Compound, Space group, System, Functional, Remark, Result
monoclinic hafnium dioxide, -, "complex of Hf-site W and Hf-site Sc, charge -1, spin 1, about C1 symmetry, nucleus: O with 2 Hf at 2.04 to 2.10 Å and 1 W at 2.06 Å, 2.06 Å from the atom with the most spin", PBEsol on HSE06 geometries, -, ¹⁷O hyperfine coupling (A_xx + A_yy + A_zz)/3 3.02 MHz; anisotropic part b of the ¹⁷O hyperfine interaction (A∥ = a_iso + 2b) -2.81 MHz; ¹⁷O quadrupole coupling constant -2.68 MHz; N↑ − N↓ in the atom's Voronoi cell 0.092 electrons
α-aluminium oxide, "R-3c, No. 167", "Al-site Pt, charge -2, spin 1/2, about C1 symmetry, nucleus: O with 3 Al at 1.81 to 1.84 Å and 1 Pt at 2.01 Å, 2.01 Å from the atom with the most spin", hybrid DFT (HSE06), this charge is never the stable one, ¹⁷O hyperfine coupling (A_xx + A_yy + A_zz)/3 -7.02 MHz; anisotropic part b of the ¹⁷O hyperfine interaction (A∥ = a_iso + 2b) -7.39 MHz; ¹⁷O quadrupole coupling constant 1.79 MHz; asymmetry parameter η 0.46; N↑ − N↓ in the atom's Voronoi cell 0.047 electrons; s-orbital spin population in the atom's PAW sphere 0.001 electrons
monoclinic zirconium oxide, -, "Zr-site Rh, charge +1, spin 1, about C1 symmetry, nucleus: O with 1 Rh at 1.82 Å and 2 Zr at 2.37 to 2.43 Å, 1.82 Å from the atom with the most spin", PBEsol on HSE06 geometries, -, ¹⁷O hyperfine coupling (A_xx + A_yy + A_zz)/3 -8.46 MHz; anisotropic part b of the ¹⁷O hyperfine interaction (A∥ = a_iso + 2b) -15.8 MHz; ¹⁷O quadrupole coupling constant 2.32 MHz; N↑ − N↓ in the atom's Voronoi cell 0.481 electrons
monoclinic gallia, -, "complex of Ga-site In and Ga-site Fe, charge +1, spin 2, on the Ga site with 6 O at a mean 2.00 Å and the Ga site with 6 O at a mean 2.00 Å, about C1 symmetry, nucleus: O with 1 Fe at 1.85 Å and 2 Ga at 1.88 to 2.01 Å, 1.85 Å from the atom with the most spin", r2SCAN on HSE06 geometries, the ground state is unsure; in a test radical the isotropic part was over 25% off the all-electron value, ¹⁷O hyperfine coupling (A_xx + A_yy + A_zz)/3 -11.3 MHz; anisotropic part b of the ¹⁷O hyperfine interaction (A∥ = a_iso + 2b) -3.21 MHz